Calculations on Na6NiI8 [Fm-3m] with r2SCAN+U+rVV10 yield an atomic volume of 33.6 Å3/atom.

With r2SCAN meta-GGA, we obtain for Ga2AgBa2 [C2/m] a 400–700 nm absorption cross section per volume of a sphere in water in the small-particle limit of 28 μm²/μm³ and a 700–1350 nm absorption cross section per volume of a sphere in water in the small-particle limit of 6.3 μm²/μm³.

Calculations on NaNpSe2 [R-3m] with r2SCAN+rVV10 yield a cohesive energy of 4.60 eV atom⁻¹, a ρ of 6.51 g/cm3 and an energy of formation including the spin-orbit interaction of -1.685 eV atom⁻¹.

Calculations on Au2La3N [Cmcm] with r2SCAN meta-GGA yield an average Bader charge of La of 1.59 e, an average Bader charge of Au of -1.52 e and an average Bader charge of N of -1.73 e.

Calculations on Ca2Bi2O2S3 [C2/m] with r2SCAN meta-GGA yield a V_zz(Ca) of 3.08 ×10²¹ V/m², a Ca quadrupolar asymmetry parameter η_Q of 0.09, a magnitude of the Ca quadrupole coupling constant of 3.04 MHz, a frequency of the uppermost Ca NQR line of 0.650 MHz, a V_zz(Bi) of -25.5 ×10²¹ V/m² and a Bi quadrupolar asymmetry parameter η_Q of 0.18.

With r2SCAN+U, we obtain for NiPtO2 [R-3m] a volume dependence of the magnetic moment, ∂ln m/∂ln V of 1.36 and a bulk modulus (K) of 186 GPa.

With r2SCAN meta-GGA, we obtain for Nb4NiSi [P4/mcc] an occupation n_4d per Nb atom of 4.3, an occupied Nb 4d band center relative to the Fermi level of -2.08 eV, an occupation n_3d per Ni atom of 8.7, an occupied Ni 3d band center relative to the Fermi level of -2.73 eV, an occupation n_3p per Si atom of 2.9 and an occupied Si 3p band center relative to the Fermi level of -3.83 eV.

Calculations on RhBaAsO6 [P312] with r2SCAN meta-GGA yield an occupation n_5p per Ba atom of 5.9, a centre of gravity of the occupied Ba 5p states with respect to the top of the valence band of -10.89 eV, an occupation n_4d per Rh atom of 6.7, a centre of gravity of the occupied Rh 4d states with respect to the top of the valence band of -3.98 eV, an occupation n_4s per As atom of 0.7 and a centre of gravity of the occupied As 4s states with respect to the top of the valence band of -9.38 eV.